DFT results

crystal & space group & functional & result \\
\hline
triclinic PbIn$_2$CrF$_8$ & P$\bar{1}$ & HSE & maximum absolute local magnetic moment on Cr (atomic-sphere integration) 3.05 μB \\
monoclinic KSc$_5$Po$_8$ & C2/m & r2SCAN+rVV10 & Fermi-level DOS including spin-orbit effects 0.14 per eV per atom \\